{"compound": "Y3GeN3O2", "space_group": "#42", "system": "biaxially strained by -0.75% in the (001) plane", "method": "CHGNet 0.3.0 (machine-learned potential)", "E(ε) − E(0) [meV/atom]": 0.909, "avg. in-plane stress (+ = tension) [GPa]": -1.501}
{"compound": "MoCo2", "space_group": "#227", "system": "under uniaxial strain of +0.75% in the [001] direction", "method": "MACE-MPA-0 (machine-learned potential)", "E(ε) − E(0) [meV/atom]": 0.473, "longitudinal stress in uniaxial tension (+) or compression (−) [GPa]": 1.682}